First-principles data

* C [#227], interstitial chlorine atom: DFT-HSE06 distance from the Cl atom to its nearest neighbour, C (charge +1) 1.51 Å, distance from the Cl atom to its nearest neighbour, C (charge 0) 1.49 Å, distance from the Cl atom to its nearest neighbour, C (charge -1) 1.46 Å